Crystal  Space group  Theory  Result
C7H6FNS  P-1, triclinic  r²SCAN + spin-orbit coupling  valence spin splitting 0.00 meV; valence spin splitting coefficient α 0.00 eV Å; conduction spin splitting 0.00 meV; conduction spin splitting coefficient α 0.00 eV Å
Ni-Ga compound NiGa  P6/mmm, hexagonal  r²SCAN  bulk modulus 147 GPa
VHBr4  C2/c, monoclinic  r²SCAN+U+rVV10  energy of formation -0.73 eV/atom
NaIn(AsO4)F  C2/c, monoclinic  HSE06  theoretical least direct gap 4.73 eV; theoretical band gap with spin-orbit coupling 4.70 eV
C13H14ClN5  P-1, triclinic  r²SCAN+rVV10  energy of formation -0.01 eV/atom
Ca-Y-In compound CaYIn6  P4/mmm, tetragonal  r²SCAN  mean Bader basin volume (Ca) 14.3 Å³; mean Bader basin volume (Y) 17.5 Å³; mean Bader basin volume (In) 28.1 Å³
Pd-Al compound PdAl2  Pnma, orthorhombic  r²SCAN  interband ε2 (0.5 eV) 45; interband ε2 (0.75 eV) 33; interband ε2 (1 eV) 28; interband ε2 (1.25 eV) 27; interband ε2 (1.5 eV) 28; interband ε2 (2 eV) 27
Sc-Nb-Al compound ScNb2Al4  I4/mmm, tetragonal  r²SCAN  states at the Fermi level per eV per atom of its element (Sc 3d) 0.54; states at the Fermi level per eV per atom of its element (Nb 4d) 0.66; states at the Fermi level per eV per atom of its element (Al 3p) 0.13
La2ZnScS5 (lanthanum zinc scandium sulfide)  Cmc2_1, orthorhombic  r²SCAN  electrons per atom (filled shells, La 5d) 1.8; electrons per atom (filled shells, La 4f) 0.2; band centre from the Fermi level (filled shells, La 4f) -3.40 eV; electrons per atom (filled shells, Zn 3d) 10; band centre from the Fermi level (filled shells, Zn 3d) -8.73 eV; electrons per atom (filled shells, Sc 3d) 1.7
Nb-Mn-Fe compound Nb3Mn2Fe  P4/mmm, tetragonal  r²SCAN  nearest neighbours (Nb–Mn) 2.64 Å; nearest neighbours (Nb–Fe) 2.66 Å
BaCa2MgSe4 (barium calcium magnesium selenide)  Cmcm, orthorhombic  r²SCAN+rVV10 shifted to the HSE06 gap  onset of direct absorption at 1 per μm 3.36 eV; theoretical onset above band gap 0.62 eV; onset of direct absorption at 10 per μm 4.31 eV; direct absorption at 589 nm 0.00 per μm; efficiency of an ideal solar cell 0.5 μm thick by direct absorption 2.4 %
FeNi9Sn2  P4/mmm  r²SCAN  electrons per atom (filled shells, Fe 3d) 6.5; band centre from the Fermi level (filled shells, Fe 3d) -3.73 eV; electrons per atom (filled shells, Ni 3d) 8.9; band centre from the Fermi level (filled shells, Ni 3d) -2.02 eV; electrons per atom (filled shells, Sn 5s) 1.5; band centre from the Fermi level (filled shells, Sn 5s) -8.64 eV